Calculations on the reaction NH2(surface) + 1/2 Cl2(g) → Cl(surface) + 1/2 N2(g) + H2(g) on β-Si3N4(0001) with 6.0 NH2 and 6.0 NH per nm², after replacing 2.0 NH2 per nm² by Cl (1.50 nm² cell) with HSE06//r²SCAN+rVV10 (remark: not checked against measurements) yield a mean reaction energy (from zero up to this coverage) of -0.33 eV.